DFT results

Task: estimate the r²SCAN with HSE06 band edges result for O_N in rock-salt scandium(III) nitride (Fm-3m, No. 225) (in the growth environment that most promotes this defect) (remark: further charges may be stable; Its formation energy is below zero at every Fermi level, so either the crystal takes up this defect in bulk, or a competing phase that would limit it isn't listed).
Answer: defect formation energy ΔHD,q (q = 0, EF = EV) -0.47 eV